{"formula": "TaN", "sg": "P-62m", "case": "Li on the Ta site (Li_{Ta}), lowest-energy inequivalent site", "xc": "r2SCAN meta-GGA", "remark": "not checked against measurements; may not be converged with the cell's size", "defect formation energy of dissolved Li, chemical potentials fixed by bulk Li and bulk Ta [eV]": 0.64}
{"formula": "an extra Bi atom in amorphous La2O3", "case": "charge -1, Fermi level at mid-gap, mean over cells' lowest sites", "xc": "r2SCAN meta-GGA", "remark": "not checked against measurements; a learned potential made the glass; the glass settled further in some cells", "heat of solution relative to bulk Bi [eV]": 0.80, "solution energy with a gas-phase Bi atom as reference [eV]": -1.48}
{"formula": "Ni3Si", "sg": "Pm-3m", "case": "Mo on the Ni site (Mo_{Ni}), rich limits from the elemental reference phases or the onset of spontaneous vacancy formation, neglecting secondary compound phases", "xc": "r2SCAN meta-GGA", "remark": "not checked against measurements", "solution energy of Mo under Ni-rich conditions, relative to bulk Mo [eV]": 1.71, "solution energy of Mo under Si-rich conditions, relative to bulk Mo [eV]": 1.13}
{"formula": "V2AlC", "sg": "P6_3/mmc", "case": "Ca on the vanadium site (Ca_{V})", "xc": "RPBE on r²SCAN geometries", "remark": "not checked against measurements", "defect formation energy of dissolved Ca, chemical potentials fixed by bulk Ca and bulk V [eV]": 3.47}
{"formula": "TaB2", "sg": "P6/mmm", "case": "interstitial C, most stable site, C taken from CH4 with release of H2", "xc": "r²SCAN+rVV10 on rescaled r²SCAN geometries", "remark": "not checked against measurements; the real crystal is probably full of vacancies, unlike this ideal one", "dissolution energy neglecting zero-point vibrations [eV]": 6.90, "E_sol incl. r2SCAN ZPE [eV]": 6.38}
{"formula": "ScAl", "sg": "Pm-3m", "case": "Pt on Al's site, rich limits set by the pure elements or spontaneous vacancies, ignoring other compounds", "xc": "RPBE on r²SCAN geometries", "remark": "not checked against measurements", "solution energy of Pt under Sc-rich conditions, relative to bulk Pt [eV]": -2.19, "solution energy of Pt under Al-rich conditions, relative to bulk Pt [eV]": -1.32}
{"formula": "TiC", "sg": "Fm-3m", "case": "Ar trapped at a vacancy of C, Ar next to 6 Ti and 12 C, including the vacancy's formation, Ar taken from Ar gas, removed C referred to the pure element", "xc": "r²SCAN+rVV10 on rescaled r²SCAN geometries", "remark": "not checked against measurements", "dissolution energy neglecting zero-point vibrations [eV]": 6.10, "E_sol incl. r2SCAN ZPE [eV]": 6.15}
{"formula": "IrSi", "sg": "Pnma", "case": "La on Si's site", "xc": "PBEsol on r²SCAN geometries", "remark": "not checked against measurements; may not be converged with the cell's size", "defect formation energy of dissolved La, chemical potentials fixed by bulk La and bulk Si [eV]": 3.24}
{"formula": "Co", "sg": "P6_3/mmc", "case": "one fluorine atom captured by a single vacancy, FM order, 9 Co around F, vacancy creation included, F from HF decomposition with H2 evolution", "xc": "r²SCAN on rescaled RPBE geometries", "remark": "not checked against measurements; this functional tends to overestimate metals' moments", "dissolution energy neglecting zero-point vibrations [eV]": 2.86, "ZPE-corrected solution energy (ZPE from RPBE) [eV]": 2.77}
{"formula": "Mo3Si", "sg": "Pm-3n", "case": "bound P–vacancy pair, with the vacancy on the Si site,, phosphorus absorbed from gaseous P2 at a site bordered by 12 Mo, counting the cost of creating the vacancy by moving one Si to its elemental phase", "xc": "PBEsol on rescaled r²SCAN geometries", "remark": "not checked against measurements", "dissolution energy neglecting zero-point vibrations [eV]": -0.63, "E_sol incl. r2SCAN ZPE [eV]": -0.61}
{"formula": "Ni2Si", "sg": "Pnma", "case": "S interstitial (S_{i}), most favorable position, S surrounded by 4 Ni and 2 Si atoms, supplied by H2S decomposition with H2 evolution", "xc": "r2SCAN meta-GGA", "remark": "not checked against measurements; the small cell strains the interstitial, raising its energy", "dissolution energy neglecting zero-point vibrations [eV]": 4.66, "ZPE-corrected solution energy [eV]": 4.58}
{"formula": "an extra Nb atom in amorphous TaC", "case": "relaxed from the largest voids, mean over sites", "xc": "PBEsol on r²SCAN geometries", "remark": "not checked against measurements; a learned potential made the glass; an estimate, as the glass settled further at some sites; the glass settled further at some sites", "heat of solution relative to bulk Nb [eV]": -1.80}
{"formula": "HfC", "sg": "Fm-3m", "case": "W interstitial (W_{i})", "xc": "r2SCAN meta-GGA", "remark": "not checked against measurements", "heat of solution of W from bulk tungsten [eV]": 10.00}
{"formula": "ZrSi2", "sg": "Cmcm", "case": "Y on the Si site (Y_{Si}), lowest-energy inequivalent site", "xc": "r2SCAN meta-GGA", "remark": "not checked against measurements", "defect formation energy of dissolved Y, chemical potentials fixed by bulk Y and bulk Si [eV]": 1.96}
{"formula": "Ti2CN", "sg": "I4_1/amd", "case": "Fe on the C site (Fe_{C}), chemically ordered alloy", "xc": "PBEsol on r²SCAN geometries", "remark": "not checked against measurements", "solution energy of Fe relative to bulk Fe and diamond [eV]": 4.93}
{"formula": "W", "sg": "Pm-3n", "case": "S interstitial (S_{i}), preferred site, S with 5 W nearest neighbors, H2S as S source and H2 as by-product", "xc": "RPBE on rescaled r²SCAN geometries", "remark": "not checked against measurements", "dissolution energy neglecting zero-point vibrations [eV]": 4.18, "E_sol incl. r2SCAN ZPE [eV]": 4.14}